First-principles data

formula; space group; case; method; result
Sn3S2SeTe3; #146; -; LDA; density of states within about 0.2 eV of the Fermi level 0.319 states/eV per atom
LaIrPd; #74; ε_biax = +1.5% in the (001) plane; PBEsol; "density of states within about 0.2 eV of the Fermi level 0.642 states/eV per atom; energy relative to the unstrained cell 4.172 meV/atom; mean in-plane stress, positive in tension 2.278 GPa"